First-principles data

According to r2SCAN meta-GGA, Ba₅TaN₄F₂ (space group Amm2, #38) has a formation energy of -1.80 eV per atom.
At the r2SCAN meta-GGA level, the 193Ir Mössbauer spectrum of W2IrPt (space group Pmm2) shows a quadrupole splitting (Ir) of -0.51 mm/s, a field gradient Vzz (Ir) of -3.29 ×10²¹ V/m² and a field gradient's asymmetry (Ir) of 0.03.
According to r2SCAN meta-GGA, ordered Ba₀.₅Ca₀.₅Al (space group C2/m, #12) has a resistivity times mean free path along worst axis of 128 ×10⁻¹⁶ Ω m².
At the r2SCAN+rVV10 with HSE06 band edges level, Baᵢ in Ba₄Bi₂O (space group I4mm, #107) (optimal growth conditions for forming the defect) (remark: further charges may be stable) shows a formation energy with Fermi level in mid gap of 0.41 eV.
At the r2SCAN with HSE06 band edges level, Ti_Bi in bismuth titanate (space group Pc, #7) (Wyckoff 2a (0.45, 0.25, 0.74), at the chemical potential limit that most favors the defect) shows a formation energy with Fermi level in mid gap of 0.92 eV.
At the r2SCAN+SOC level, PbMnVCl₆ (space group P3̄1c, #163) shows an orbital moments (spins along c, Mn) of 0.005 μB and an orbital moments (spins along [1 −1 0], Mn) of 0.005 μB.
At the r2SCAN meta-GGA level, La₈IrGa₂ (space group C2/m, #12) shows a field gradient Vzz (Ir) of -9.98 ×10²¹ V/m², a field gradient's asymmetry (Ir) of 0.03, a quadrupole coupling size (Ir) of 197 MHz and a highest NQR line (Ir) of 98.5 MHz.
At the r2SCAN+SOC level, Sc₂Rh₅AlB₂ (space group P4/mbm, #127) (remark: The undoped crystal's own electrons and holes change the coefficient by 10 μV/K or more up to 10²¹ per cm³ at 300 K, up to 10²¹ at 600 K and up to 10²¹ at 900 K, and the second set's often at heavier doping and lower temperature too. Those values hang on the overlap, and on giving electrons and holes the same relaxation time. r2SCAN can close a real gap) shows a undoped Seebeck coefficient with scattering by density of states (300 K) of 0 μV/K, a undoped Seebeck coefficient with scattering by density of states (600 K) of -14 μV/K and a undoped Seebeck coefficient with scattering by density of states (900 K) of -18 μV/K.